DFT results

Within r2SCAN+rVV10, Cs2RbSb2Cl9 (P-3m1) is found to have a n(Cs 5p) per atom summed over filled states of 6.0, a barycentre of the filled part of the Cs 5p band referenced to the valence band edge E$_v$ of -7.72 eV, a n(Rb 4p) per atom summed over filled states of 6.0, a barycentre of the filled part of the Rb 4p band referenced to the valence band edge E$_v$ of -10.72 eV, a n(Sb 5s) per atom summed over filled states of 1.9 and a barycentre of the filled part of the Sb 5s band referenced to the valence band edge E$_v$ of -7.74 eV.